Task: estimate the GW (G₀W₀@r²SCAN) result for the (001) face of Rb2PdH2 (I4/mmm, no. 139) (6.3 Å slab) (remark: doubtful).
Answer: calculated energy gap 2.1 eV

Task: estimate the PBEsol+DMFT result for MnNiGe (Cmcm).
Answer: calculated energy gap 0.0 eV